| crystal | space group | system | theory | result |
|---|---|---|---|---|
| yttrium iron germanide (YFe2Ge2) | #139 | (001)-plane biaxial strain: +0.75% | GGA-PBEsol | density of electronic states g(E) within roughly 0.2 eV on either side of the Fermi level 0.966 states/eV per atom; spin polarization ratio near the Fermi energy -43.11 %; maximum spin magnetic moment on a single atom 0.423 μ_B; μ_orb of the most magnetic element 0.012 μ_B; strain energy per atom 0.856 meV atom⁻¹; mean biaxial stress (tension positive) 0.970 GPa |
| LiNdSe2 | R-3m | - | GGA-PBEsol | total magnetic moment per atom 0.8 μ_B/atom |
| WNbTaHfC4 | #8 | - | PBEsol+DMFT | maximum long-time d-shell magnetic moment in the paramagnetic phase 0.000 μ_B; largest instantaneous d-shell magnetic moment 1.657 μ_B; mass enhancement m*/m 1.016 |
| carbon tetrachloride (CCl4) | #36 | - | r2SCAN+D3(BJ) | atomic volume 26 A^3/atom |